Formula	Space group	Functional	Electrons part of thermal expansion [ppm/K]
MoSi2-type Ti2Pd	I4/mmm, tetragonal	r²SCAN	0.1